Calculated properties

Formula & Case & Theory & Shortest bond from adsorbate F to surface Zn [Å] & Largest change in S-F bond length on adsorption [Å] \\
\hline
SF6 adsorbed on bare wurtzite ZnO(10-10) & coverage 0.75 per nm², intact & r²SCAN+rVV10 & 2.46 & 0.028 \\